DFT results

formula & space group & system & functional & remark & enthalpy of formation [eV per atom] \\
\hline
orthorhombic HfNiSi$_{3}$ & Cmmm & - & AM05 & doubtful: it includes the strain energy of another functional's geometry & -0.64 \\
tetragonal Y$_{3}$Sc$_{2}$Ga$_{2}$N$_{7}$ & I4/mmm & - & r²SCAN & - & -1.41 \\
orthorhombic Ni$_{2}$In & Pnma & - & PET-OMat-S (machine-learned potential) & - & -0.06 \\
monoclinic In$_{3}$B$_{2}$As$_{2}$Sb$_{3}$ & Cm & - & PET-OMAD-S (machine-learned potential) & - & 0.21 \\
monoclinic Sr$_{3}$MoSe$_{6}$ & C2/m & - & revTPSS & doubtful: it includes the strain energy of another functional's geometry & -1.17 \\
tetragonal Ta$_{5}$W$_{4}$ & I4/mmm & - & LDA & doubtful: it includes the strain energy of another functional's geometry & -0.07 \\
rhombohedral HfTa$_{2}$WC$_{3}$ & R3m & - & PET-OMat-S (machine-learned potential) & - & -0.57 \\
orthorhombic Li$_{2}$CdSiSe$_{2}$Te$_{2}$ & Fmm2 & - & r²SCAN & - & -0.78 \\
RbGaTe2 & Ama2 & - & GGA-PBEsol & - & -0.61 \\
hexagonal NbTaAl & P6$_{3}$/mmc & - & r²SCAN & - & -0.22 \\
rhombohedral Y$_{5}$Lu$_{3}$Sb$_{8}$ & R$\bar{3}$m & - & MACE-MPA-0 (machine-learned potential) & - & -1.11 \\
Sr2Mn2CP2 & C2/m & - & MS-B86bl & doubtful: it includes the strain energy of another functional's geometry & -0.51 \\
tetragonal Ti$_{3}$Ru$_{2}$Cu & I4/mmm & I4/mmm order with 67% unlike pairs & rSCAN & doubtful: it includes the strain energy of another functional's geometry & -0.54 \\
orthorhombic La$_{2}$SbSe & Imma & - & PET-OMat-S (machine-learned potential) & - & -1.63 \\
monoclinic PbLaFeSnO$_{6}$ & Pc & - & r²SCAN & not the ground state & -2.15 \\
trigonal Fe$_{3}$PtNi$_{2}$ & P3m1 & - & MS-PBEl & doubtful: it includes the strain energy of another functional's geometry & 0.05 \\